Computed values

Crystal & System & Functional & Remark & Result \\
\hline
parallel bilayer of CdI2-type ZnCl2 sliding from AbC AbC to AbC BcA stacking & stacking listed bottom to top, anions in uppercase & LDA & not checked against measurements; the LDA lacks long-range dispersion & interlayer binding energy (AbC AbC stacking) 6.94 meV Å⁻² \\
GaP & Nb dopant on a Ga site, charge +1, spin 1/2, about D2d symmetry, nucleus: P with 4 Ga at 2.35 to 2.36 Å, 4.55 Å from the atom with the most spin, mean of 4 alike & HSE06 & - & integrated spin magnetization in the atom's Voronoi volume 0.002 electrons; local p-channel spin population (PAW-sphere projection) 0.001 electrons \\
Al(N(CH3)2)(hfac) adsorbed on Al/Cu-terminated η2-CuAl(001) (axes b < c < a) & hfac: hexafluoroacetylacetonate & r2SCAN+rVV10//rev-vdW-DF2 & the same calculation in rev-vdW-DF2 missed its lab check & formation energy referenced to solid Al and gaseous CH₄, NH₃, H₂O, HF and H₂ 7.14 eV \\
a-In–Ga–Zn–O with cation ratio In:Ga:Zn = 1:2:1 & O atom (bonded to 1 In and 2 Ga; 2.97 Å from the defect) at an O vacancy (charge 0; the missing O was bonded to 1 In, 1 Ga and 1 Zn; nearest metals Ga at 1.7 Å, Zn at 1.7 Å, In at 2.9 Å, Ga at 3.1 Å and Ga at 3.2 Å) & LAK on r2SCAN geometries & such values missed their lab check; a learned potential made the glass; includes a lasting rearrangement of the glass & oxygen-17 quadrupolar coupling C_Q 5.51 MHz \\